DFT results

We ran DFT-PBE on monoclinic TiNi3GeSi3 in Pm ((001) in-plane biaxial strain of +1.5%) and found that its unit-cell parameter a is 5.773 Å, its b is 3.091 Å, its c is 6.157 Å, its crystallographic density D_x is 5.758 g/cm^3, its mean NN distance is 2.379 Å and its shortest Ge–neighbor distance in the first coordination shell is 2.377 Å.